DFT results

Q: What does r²SCAN give for In<sub>2</sub>Pd<sub>5</sub>Ca (Immm, no. 71)?
A: The interband ε2 (3 eV) is 8.9 and the interband ε2 (5 eV) is 4.6.